{"compound": "amorphous SiO2 film surface with an areal OH density of 4.1/nm²", "system": "reaction O-H* + Ru(cymene)(chd) → O-Ru(cymene)(chd·H)* (Ru(cymene)(chd) = (1,3-cyclohexadiene)(p-cymene)ruthenium) at a full inhibitor layer of (dimethylamino)trimethylsilane (bound by SiMe3(NMe2) + H* → SiC3H9* + C2H7N; 2.8 per nm²), less one molecule per cell,, 1.45 nm² cell, gas at 10 Pa", "method": "transition-state theory on optB88-vdW//r2SCAN+rVV10", "remark": "not checked against measurements; an unconfirmed saddle; one patch of a glass that a learned potential made; the product can fall back, so it assumes a further step that takes 1 s; the slab has a lower form; with estimated vibrations", "log10 of the net rate per site in s⁻¹ at 150 °C, ignoring competing reactions": -12.7, "log10 of the net rate per site in s⁻¹ at 250 °C, ignoring competing reactions": -13.4, "log10 of the net rate per site in s⁻¹ at 350 °C, ignoring competing reactions": -13.9}